Calculated properties

## Ba3(BO3)P in P63/mmc, (11-20) surface
r2SCAN+rVV10 results
γ_surf: 0.8 J/m^2

## tetragonal BaMg2Si2 in I4/mmm, (001) facet
PBE results
γ_surf: 0.7 J/m^2

## monoclinic CsPd4Sb4 in P2/m, (001) facet, another cut
r2SCAN+rVV10 results
γ_surf: 0.2 J/m^2

## KTa3SnSb4 in P6/mmm, (0001) surface, another cut
r2SCAN+rVV10 results
γ_surf: 0.2 J/m^2

## trigonal Al4Ca3Co2Si7 in P-3m1, (01-12) facet, no spin
r2SCAN results
γ_surf: 1.1 J/m^2

## tetragonal NTeTh in I4/mmm, (001) facet
r2SCAN+rVV10 results
γ_surf: 0.8 J/m^2

## orthorhombic IrPtSi in Pnma, (301) facet
r2SCAN results
γ_surf: 2.2 J/m^2

## orthorhombic As2Cs3Y in Ibam, (100) facet
r2SCAN+rVV10 results
γ_surf: 0.2 J/m^2